We ran r²SCAN+U+rVV10 on C5H6N2NiO6 [P-1] and found that its 3d orbital population per Ni atom (occupied states) is 8.2, its DOS-weighted average of E − E_VBM over occupied Ni 3d states is -2.40 eV, its 2p orbital population per C atom (occupied states) is 2.4, its DOS-weighted average of E − E_VBM over occupied C 2p states is -5.47 eV, its 2p orbital population per O atom (occupied states) is 4.9 and its DOS-weighted average of E − E_VBM over occupied O 2p states is -3.77 eV.
We ran r2SCAN on LiAsF6·H2O [Imma] and found that its me* (DOS) is 0.97 m₀, its effective density of states for electrons at T = 300 K is 2.4e+19 cm^-3, its spacing of the two lowest CBs is 0.87 eV, its effective hole mass is 8.3 m₀, its valence-band density-of-states effective mass is 12 m₀ and its VB effective density of states at 300 K is 1e+21 cm^-3.
We ran r2SCAN on PdRhO4 [P2_1/c] and found that its shear modulus μ is 101 GPa, its Young's modulus E is 263 GPa, its transverse contraction ratio is 0.30, its ρ_calc is 7.27 g/cm^3, its inverse volume compressibility is 214 GPa and its universal anisotropic index is 1.6.
When MnTi3Se6 [R-3] is calculated with r2SCAN, the fractional change in magnetic moment per fractional change in volume is 1.01 and the inverse volume compressibility is 49.3 GPa.